According to DFT (PBEsol), ZnCdSSe [R3m] (remark: without LO-TO splitting) has a top zone-centre optical mode of 299 cm^-1. At the MACE-MPA-0+D3(BJ) (machine-learned potential) level, ordered Hf0.6Zr0.4Se2 [P-3m1] (-0.5% biaxial strain in the (0001) plane) (remark: without LO-TO splitting) shows a top zone-centre optical mode of 233 cm^-1. At the r2SCAN meta-GGA level, Zr2CN [P4/mmm] (remark: without LO-TO splitting) shows a top zone-centre optical mode of 509 cm^-1. According to SevenNet-l3i5 (machine-learned potential), Pb3Zr2HfO9 [Amm2] (remark: without LO-TO splitting) has a top zone-centre optical mode of 719 cm^-1. According to DFT-LDA, cubic TiC (at 12 GPa) (remark: without LO-TO splitting) has a top zone-centre optical mode of 592 cm^-1. At the DFT (PBE) level, ordered Sn0.5Si0.5C [P63mc] (remark: without LO-TO splitting) shows a top zone-centre optical mode of 854 cm^-1. At the DFT (PBEsol) level, a freestanding sheet of BiInBr6 (remark: without LO-TO splitting) shows a top zone-centre optical mode of 203 cm^-1. At the revPBE level, ordered Si0.5Ge0.25Sn0.25 [P-4m2] (-1% biaxial strain in the (001) plane) (remark: without LO-TO splitting) shows a top zone-centre optical mode of 370 cm^-1. According to PET-OMat-S (machine-learned potential), Ti3VNi2Al6 [P2/m] (remark: without LO-TO splitting) has a top zone-centre optical mode of 372 cm^-1. According to MACE-MPA-0 (machine-learned potential), Ag2S [Cmcm] (-1.5% biaxial strain in the (001) plane) (remark: doubtful: it relaxed to a cell whose proportions differ from the given one's by over 8%; without LO-TO splitting) has a top zone-centre optical mode of 317 cm^-1. At the PBE+D3(BJ) level, InBNP [R3m] (remark: without LO-TO splitting) shows a top zone-centre optical mode of 950 cm^-1. At the DFT (PBE) level, ordered W0.5Mo0.5N [P63/mmc] (remark: without LO-TO splitting) shows a top zone-centre optical mode of 558 cm^-1. At the PET-OMat-S (machine-learned potential) level, ZrSi5N8 [I-4] (remark: without LO-TO splitting) shows a top zone-centre optical mode of 940 cm^-1. According to r²SCAN+D3(BJ)-ATM, LuSi2TaO8 [I-4m2] (remark: without LO-TO splitting) has a top zone-centre optical mode of 1078 cm^-1. According to SevenNet-l3i5 (machine-learned potential), CuAlTe2 [I-42d] (remark: without LO-TO splitting) has a top zone-centre optical mode of 308 cm^-1. According to PBE+D3(BJ), Hf2ZrSe6 [P-31m] (at 1.5 GPa) (remark: without LO-TO splitting) has a top zone-centre optical mode of 238 cm^-1.